HSE06 on r2SCAN geometries gives an O atom (bonded to 4 In; 2.93 Å from the defect) at an O vacancy holding one H (charge +1; as H on metal; the missing O was bonded to 4 In; nearest metals In at 2.2 Å, In at 2.2 Å, In at 2.3 Å, In at 2.3 Å and In at 3.4 Å) in amorphous In-Ga-Zn-O (In:Ga:Zn = 10:1:1) (remark: such values missed their lab check; a learned potential made the glass) a quadrupole coupling C_Q of ¹⁷O of 1.20 MHz.
HSE06 on r2SCAN geometries gives an O atom (bonded to 1 In, 2 Ga and 1 Zn at 1.84 to 2.25 Å) in amorphous form of InGaZnO4 (non-defective cell, melt-quench realization 1) (remark: such values missed their lab check; a learned potential made the glass) a quadrupole coupling C_Q of ¹⁷O of -3.56 MHz.
DFT (r2SCAN) predicts that an O atom (bonded to 1 In, 1 Ga and 2 Zn; 3.05 Å from the defect) at an O vacancy (charge 0; the missing O was bonded to 1 In, 1 Ga and 1 Zn; nearest metals Ga at 1.7 Å, In at 1.8 Å, Zn at 2.5 Å, Zn at 3.3 Å and Zn at 3.5 Å) in amorphous In-Ga-Zn oxide (In:Ga:Zn = 1:3:6) (remark: such values missed their lab check; a learned potential made the glass) has a quadrupole coupling C_Q of ¹⁷O of 4.81 MHz and a field-gradient asymmetry η of 0.71.
HSE06 on r2SCAN geometries predicts that an O atom (bonded to 3 Ga at 1.84 to 1.92 Å) in amorphous gallium zinc oxide with an atomic Ga:Zn ratio of 5:1 (non-defective cell, melt-quench realization 2) (remark: such values missed their lab check; a learned potential made the glass) has a quadrupole coupling C_Q of ¹⁷O of 5.48 MHz.
DFT (r2SCAN) predicts that an O atom (bonded to 2 In, 1 Ga and 1 Zn; 2.81 Å from the defect) at an O vacancy holding two H (charge 0; as two H on metals; the missing O was bonded to 2 In and 1 Zn; nearest metals In at 2.0 Å, Zn at 2.3 Å, In at 2.4 Å, Ga at 2.8 Å and Ga at 3.4 Å) in amorphous In-Ga-Zn oxide (In:Ga:Zn = 3:2:1) (remark: such values missed their lab check; a learned potential made the glass) has a quadrupole coupling C_Q of ¹⁷O of 1.77 MHz and a field-gradient asymmetry η of 0.78.
HSE06 on r2SCAN geometries predicts that an O atom (bonded to 1 In, 2 Ga and 1 Zn; 2.85 Å from the defect) at interstitial H (charge -1; as a hydroxyl; nearest metals Ga at 2.4 Å, Zn at 2.5 Å, Zn at 2.5 Å, In at 2.6 Å and Ga at 2.8 Å) in amorphous In-Ga-Zn-O (In:Ga:Zn = 1:2:1) (remark: such values missed their lab check; a learned potential made the glass; metals trap two of the electrons, and in HSE06 such forms are almost never as stable as charge +1; the sign means little, as η is near 1) has a quadrupole coupling C_Q of ¹⁷O of 3.80 MHz.
LAK on r2SCAN geometries gives an O atom (bonded to 2 In and 1 Zn; to 3 In without the defect; 3.90 Å from the defect) at an O vacancy (charge +2; the missing O was bonded to 2 In and 1 Zn; nearest metals Zn at 2.0 Å, In at 2.3 Å, In at 2.6 Å, Ga at 3.2 Å and Zn at 3.3 Å) in amorphous In-Ga-Zn oxide (In:Ga:Zn = 3:1:2) (remark: such values missed their lab check; a learned potential made the glass; the sign means little, as η is near 1) a quadrupole coupling C_Q of ¹⁷O of -3.73 MHz.
HSE06 on r2SCAN geometries predicts that an O atom (bonded to 3 In and 1 Ga; 2.61 Å from the defect) at interstitial H (charge -1; as H on metal; nearest metals Ga at 1.5 Å, In at 2.3 Å, In at 2.9 Å, In at 3.1 Å and In at 3.3 Å) in amorphous In-Ga-Zn-O (In:Ga:Zn = 2:1:1) (remark: such values missed their lab check; a learned potential made the glass; usually not the lowest form at this charge; includes a lasting rearrangement of the glass) has a quadrupole coupling C_Q of ¹⁷O of -2.58 MHz.